DFT results

rhombohedral ordered Mg$_{0.6}$Hg$_{0.4}$Se in R3m, using the Cd$_3$Hg$_2$Se$_5$ cell parameters
functional: DFT-r2SCAN
remark: without LO-TO splitting
top zone-centre optical mode: 294 cm⁻¹

rhombohedral GeAs$_2$Te$_4$ in R-3m, -3.6% [1-100] uniaxial strain
functional: rVV10
remark: without LO-TO splitting
top zone-centre optical mode: 184 cm⁻¹

tetragonal Si$_3$Ge$_2$Sn in I-4m2
functional: vdW-DF3-opt2
remark: without LO-TO splitting
top zone-centre optical mode: 447 cm⁻¹

trigonal Nb$_2$LuK$_3$O$_8$ in P-3m1
functional: DFT-PBEsol
remark: without LO-TO splitting
top zone-centre optical mode: 885 cm⁻¹

orthorhombic Mo$_5$Ti in Cmmm
functional: SevenNet-l3i5 (machine-learned potential)
remark: without LO-TO splitting
top zone-centre optical mode: 217 cm⁻¹

tetragonal In$_3$AgAs$_2$S$_2$ in P-4m2, at p = 4.5 GPa
functional: DFT (LDA)
remark: without LO-TO splitting
top zone-centre optical mode: 315 cm⁻¹

orthorhombic AgNCO in Cmcm, -2% biaxial strain parallel to (100)
functional: MACE-MPA-0+D3(BJ) (machine-learned potential)
remark: without LO-TO splitting
top zone-centre optical mode: 2059 cm⁻¹

tetragonal AlBAs$_2$ in P-4m2, -1.5% biaxial strain parallel to (001)
functional: DFT-HSE06
remark: without LO-TO splitting
top zone-centre optical mode: 658 cm⁻¹